We ran GGA-PBEsol on a neutral manganese-site vacancy (VMn) (site 1 of 2) in Cs$_2$Mn$_3$Se$_4$ (Ibam) (simulation box of 36 atoms) (remark: not the ground state; doubtful: it relaxed to a cell whose proportions differ from the given one's by over 8%) and found that its net spin magnetisation per cell is 53 μ_B and its highest spin moment of any atom is 4.298 μ_B.
We ran DFT-LDA on phosphorus incorporated on the sulfur sublattice (PS) (next to 3 Cd and 1 Hg) in Cd$_3$Hg$_2$Zn$_2$S$_7$ (R3m) (3.57% P-doped) (remark: doubtful: the moment doesn't fit the electron count, so bands are partly filled on this k-mesh) and found that its net spin magnetisation per cell is 0.556 μ_B and its highest spin moment of any atom is 0.211 μ_B.
When Fe substituting for Ni in Ru3IrNiAl5 (P4mm) (1 in 4) is calculated with GGA-PBEsol (remark: doubtful), the net spin magnetisation per cell is 1.665 μ_B and the highest spin moment of any atom is 1.420 μ_B.
We ran DFT-LDA on selenium incorporated on the iodine sublattice (SeI) (site 2 of 2) in K$_2$ScTlI$_6$ (R3) (substitution level 1/24) and found that its net spin magnetisation per cell is 1 μ_B and its highest spin moment of any atom is 0.622 μ_B.
We ran r²SCAN on nitrogen incorporated on the oxygen sublattice (NO) in dipotassium sulfite (P$\bar{3}$m1) (substitution level 1/18) and found that its net spin magnetisation per cell is 1 μ_B and its highest spin moment of any atom is 0.281 μ_B.
We ran r²SCAN on a neutral lanthanum-site vacancy (VLa) (next to 6 Se) in La$_4$SSe$_5$ (Immm) (simulation box of 30 atoms) (remark: doubtful: the moment doesn't fit the electron count, so bands are partly filled on this k-mesh) and found that its net spin magnetisation per cell is 0.667 μ_B and its highest spin moment of any atom is 0.072 μ_B.
We ran r2SCAN+D3(BJ) on a neutral sulfur-site vacancy (VS) (site 1 of 2) in SnSSe (R3m) (simulation box of 24 atoms) and found that its net spin magnetisation per cell is 0.000 μ_B and its highest spin moment of any atom is 0.000 μ_B.
We ran vdW-DF2 on iron incorporated on the silicon sublattice (FeSi) in B20 ruthenium monosilicide (substitution level 1/16) and found that its net spin magnetisation per cell is 4.001 μ_B and its highest spin moment of any atom is 2.909 μ_B.
We ran r2SCAN+D3(BJ) on a neutral nitrogen self-interstitial (N$_{\mathrm{i}}$) in Sc$_2$GaAlN$_4$ (I$\bar{4}$) (simulation box of 32 atoms) and found that its net spin magnetisation per cell is 1 μ_B and its highest spin moment of any atom is 0.180 μ_B.
When a neutral iron-site vacancy (VFe) in Fe$_2$Ni$_7$ (P$\bar{3}$1m) (simulation box of 27 atoms) is calculated with r²SCAN (remark: doubtful), the net spin magnetisation per cell is 29.75 μ_B.
We ran GGA-PBEsol on iodine incorporated on the sulfur sublattice (IS) (site 1 of 3) in CZSiS (Pmn2$_1$) (6.25% I-doped) (remark: doubtful: the k-mesh, or the interpolation on it, may be too coarse) and found that its net spin magnetisation per cell is 0.926 μ_B and its highest spin moment of any atom is 0.206 μ_B.
When iron incorporated on the manganese sublattice (FeMn) in MnAg$_3$Se$_4$ (I$\bar{4}$2m) (substitution level 1/4) is calculated with HSE, the net spin magnetisation per cell is 9.058 μ_B and the highest spin moment of any atom is 3.908 μ_B.